interstitial Cu in organosilicate glass (SiCOH) with CH₂ making up a quarter of the inter-silicon bridges, charge +1, Fermi level at mid-gap, mean over cells' lowest sites | r²SCAN (remark: not checked against measurements; the glass is a bond-switching model) | heat of solution relative to bulk Cu: 2.54 eV | formation energy with μ_Cu set to the energy of an isolated Cu atom: -1.36 eV
orthorhombic titanium disilicide (TiSi₂) in Fddd, W incorporated on the Ti sublattice | r²SCAN (remark: not checked against measurements) | defect formation energy of dissolved W, chemical potentials fixed by bulk W and bulk Ti: 0.54 eV
amorphous Si₄₄O₆₆ cell representing SiOₓ at x = 1.5, one H2 molecule, at one cell's lowest site, centred 2.84 Å from the nearest atom of the undisturbed glass, closest contact H to O 2.54 Å | rev-vdW-DF2 on r2SCAN+rVV10 geometries (remark: not checked against measurements; the glass is a bond-switching model) | solution energy E_sol (gas-phase reference, negative = bound): -0.11 eV
Si₃₂P₄O₇₄ model of phosphosilicate glass with one phosphorus atom per eight silicon atoms, one Ne atom, at one cell's lowest site, centred 2.96 Å from the nearest atom of the undisturbed glass, closest contact Ne to O 2.96 Å | PBE0-D3(BJ) on r2SCAN+rVV10 geometries (remark: not checked against measurements; the glass is a bond-switching model) | solution energy E_sol (gas-phase reference, negative = bound): -0.09 eV
hydrogenated amorphous carbon (a-C:H) with 36% H (modelled as C96H54), one HF molecule, at one cell's lowest site, centred 2.75 Å from the nearest atom of the undisturbed glass, closest contact H to C 2.04 Å | rev-vdW-DF2 on r2SCAN+rVV10 geometries (remark: not checked against measurements; the glass is a bond-switching model) | solution energy E_sol (gas-phase reference, negative = bound): -0.54 eV
interstitial Zn in organosilicate glass (SiCOH) with CH₂ making up a quarter of the inter-silicon bridges, charge +1, Fermi level at mid-gap, mean over cells' lowest sites | r2SCAN+rVV10 on r2SCAN geometries (remark: not checked against measurements; the glass is a bond-switching model) | heat of solution relative to bulk Zn: 2.63 eV | formation energy with μ_Zn set to the energy of an isolated Zn atom: 0.95 eV
an extra La atom in amorphous SiO2 with one OH group to six Si, charge 0, mean over cells' lowest sites | HSE06 on r2SCAN geometries (remark: not checked against measurements; the glass is a bond-switching model) | formation energy with μ_La set to the energy of an isolated La atom: -4.93 eV
Y interstitial in a-Si₄O₅N₂, charge +2, Fermi level at mid-gap, mean over cells' lowest sites | HSE06 on r2SCAN geometries (remark: not checked against measurements; a learned potential made the glass) | formation energy with μ_Y set to the energy of an isolated Y atom: -4.47 eV
Ir interstitial in a-Ru₇₂B₂₈, relaxed from the largest voids, mean over sites | RPBE on r2SCAN geometries (remark: not checked against measurements; a learned potential made the glass) | heat of solution relative to bulk Ir: 0.85 eV | saddle-point solution energy of the lowest-barrier hop vs. bulk Ir: 2.65 eV
H-containing amorphous SiOCN (11 at.% H, simulated as Si₄₀O₄₀N₁₈C₁₀H₁₄), one HF molecule, at one cell's lowest site, centred 1.83 Å from the nearest atom of the undisturbed glass, closest contact H to N 1.45 Å | r2SCAN on r2SCAN+rVV10 geometries (remark: not checked against measurements; the glass is a bond-switching model; for the intact gas, which may also react with the glass) | solution energy E_sol (gas-phase reference, negative = bound): -0.70 eV
extra Ga atom in porous organosilicate glass (SiCOH) with two methyl groups to three Si, charge +2, Fermi level at mid-gap, mean over cells' lowest sites | DD-PBE0 on r2SCAN geometries (remark: not checked against measurements; the glass is a bond-switching model) | formation energy with μ_Ga set to the energy of an isolated Ga atom: 0.77 eV
ZrN in Fm-3m, Mn on N's site | RPBE on r2SCAN geometries (remark: not checked against measurements) | solution energy of Mn relative to bulk Mn and N₂: 6.52 eV
H-containing amorphous SiBCN (8 at.% H, simulated as Si₂₈B₂₄N₅₄C₈H₁₀), one Kr atom, at one cell's lowest site, centred 2.6 Å from the nearest atom of the undisturbed glass, closest contact Kr to H 2.64 Å | r2SCAN+rVV10 (remark: not checked against measurements; the glass is a bond-switching model) | solution energy E_sol (gas-phase reference, negative = bound): -0.04 eV | E_sol(with ZPE) − E_sol(without ZPE): 0.02 eV
interstitial La atom in fluorinated silicate glass (SiOF) containing 7% F, charge 0, mean over cells' lowest sites | r2SCAN+rVV10 on r2SCAN geometries (remark: not checked against measurements; the glass is a bond-switching model) | heat of solution relative to bulk La: 0.18 eV | formation energy with μ_La set to the energy of an isolated La atom: -4.03 eV
organosilicate glass (SiCOH) in porous form (methyl:Si = 2:3, cell formula Si₂₇C₁₈O₄₅H₅₄), one Cl2 molecule, at one cell's lowest site, centred 2.83 Å from the nearest atom of the undisturbed glass, closest contact Cl to O 2.86 Å | rev-vdW-DF2 on r2SCAN+rVV10 geometries (remark: not checked against measurements; the glass is a bond-switching model; for the intact gas, which may also react with the glass) | solution energy E_sol (gas-phase reference, negative = bound): -0.42 eV
organosilicate glass (SiCOH) with CH2 as a quarter of its bridges (modelled as Si32C16O48H32), one Cl2 molecule, at one cell's lowest site, centred 2.84 Å from the nearest atom of the undisturbed glass, closest contact Cl to O 2.66 Å | r2SCAN on r2SCAN+rVV10 geometries (remark: not checked against measurements; the glass is a bond-switching model; for the intact gas, which may also react with the glass) | solution energy E_sol (gas-phase reference, negative = bound): -0.14 eV